tetragonal CdZn3S4 [I-42m] was studied in r2SCAN+rVV10, where its calculated density equals 4.39 g/cm3, its signed distance to the hull of all other phases (positive above) equals 10 meV per atom and its E_coh equals 3.25 eV per atom. Mg2Ti3O8 [P63mc] was studied in r2SCANh, where its calculated smallest direct band-gap energy E_g,dir equals 4.22 eV, its calculated density equals 3.78 g/cm3 and its signed distance to the hull of all other phases (positive above) equals 50 meV per atom.